1. CaSnO3 [R-3]: HSE06 electron effective mass 0.38 m_e
2. monoclinic Zn2PbCs2S4 [C2/m]: HSE06 (remark: doubtful: it includes the strain energy of another functional's geometry) formation energy -0.97 eV/atom
3. monoclinic InBNP [C2/m]: HSE06 electron effective mass 0.53 m_e
4. α-CO [P213]: LDA elastic constant C11 -0.06 GPa, elastic constant C12 11.62 GPa, elastic constant C44 1.49 GPa [measured: C11 2.41 GPa (α, 61 K, ultrasonic), C12 1.44 GPa (α, 61 K, ultrasonic)]